Computed values

Within DFT-PBE, H4CoO2BrCl [Cm] (spins alternating (110) planes) is found to have an atomic volume of 14.1 A^3/atom.
As2 Ga1 Tl1 [P4/mmm] was studied in DFT-PBEsol, where its atomic volume equals 22.0 A^3/atom.
Within DFT-PBE, Ru2 Ta1 Ti1 [Fm-3m] is found to have an atomic volume of 15.3 A^3/atom.
Within PET-MAD-S 1.6 (machine-learned potential), Ge4SeTe3 [C2/m] (at 8 GPa) is found to have an atomic volume of 22.7 A^3/atom.
Within MACE-MPA-0 (machine-learned potential), Zr2Ta3C5 [C2/m] (+1.5% biaxial strain in the (001) plane) is found to have an atomic volume of 12.1 A^3/atom.
Within DFT-PBE, C1 Si3 [P3m1] is found to have an atomic volume of 14.9 A^3/atom.
Within DFT-r2SCAN, As4 Cd1 In4 O1 [R3m] is found to have an atomic volume of 26.2 A^3/atom.
Al3 Ga5 S8 [P3m1] was studied in PBE+D3(BJ), where its atomic volume equals 21.4 A^3/atom.
Within PBE+D3(BJ), Mo3 S8 W1 [Pmm2] (biaxially strained by -1% in the (010) plane) is found to have an atomic volume of 17.0 A^3/atom.
In9 La2 Mg1 [P-3m1] (biaxially strained by +1.5% in the (0001) plane) was studied in DFT-r2SCAN, where its atomic volume equals 26.9 A^3/atom.
Within PBE+D3(BJ), CuPt-ordered InGaP2 [R3m] (+1.5% biaxial strain in the (0001) plane) is found to have an atomic volume of 23.5 A^3/atom.
Within DFT-PBEsol, GdScTe2 [R-3m] is found to have an atomic volume of 26.7 A^3/atom.
Within vdW-DF, Ga3 In3 P4 Sb2 [Cm] is found to have an atomic volume of 28.3 A^3/atom.
Ag1 Cu5 I6 [Pm] (uniaxially strained by +1.5% along [010]) was studied in DFT-PBE, where its atomic volume equals 29.5 A^3/atom.
Within rigid-ion Morse (force field), Ba2 O6 Sn1 Ti1 [Fm-3m] is found to have an atomic volume of 13.4 A^3/atom.
Within PET-OMat-S (machine-learned potential), Sc2InAlN4 [Cm] (at 2.5 GPa) is found to have an atomic volume of 11.0 A^3/atom.